Calculations on a Si dangling bond (backed by three C) near the interface of Al2O3 on 4H-SiC(0001) (0.9 Å into the 4H-SiC from interface 1, the Si face, (0001), of 4H-SiC against Al2O3) with HSE (remark: one site in one model) yield a net spin moment of the cell at charge -1 of 0.00 Bohr magnetons, a d_min of the Si atom (bond to C, q = -1) of 1.962 Å and an IAO atomic charge of Si for the defect in charge state -1 of 0.40 e.

Calculations on a vacant O site near the interface of orthorhombic-phase Hf₀.₅Zr₀.₅O₂(100) on amorphous SiO₂ (3.0 Å into the amorphous SiO2 from interface 1, at a site bonded to 2 Si) with HSE (remark: one site in one model) yield a net spin moment of the cell at charge +1 of 1 Bohr magnetons, a R_min(Si-Si) across the vacancy (charge +1) of 3.70 Å and a Hirshfeld spin population of the most spin-polarized atom, Si, charge state +1 of 0.67 Bohr magnetons.

Calculations on an O dangling bond (backed by two Al) near the interface of amorphous Al₂O₃ on monolayer MoS₂ (1.2 Å into the amorphous Al2O3 from interface 1) with HSE06+D3(BJ) (remark: one site in one model) yield a net spin moment of the cell at charge -1 of 0.00 Bohr magnetons, a d_min of the O atom (bond to Al, q = -1) of 1.705 Å and an IAO atomic charge of O for the defect in charge state -1 of -0.97 e.

Calculations on V_O with added N near the a-SiO₂/a-InGaZnO₄ interface (model 2) (1.3 Å into the amorphous InGaZnO4 from interface 2) with HSE (remark: one site in one model) yield a net spin moment of the cell at charge +2 of 1 Bohr magnetons, a d_min of the N atom (bond to O, q = +2) of 1.341 Å, an IAO atomic charge of N for the defect in charge state +2 of -0.42 e and a Hirshfeld spin population of the most spin-polarized atom, N, charge state +2 of 0.66 Bohr magnetons.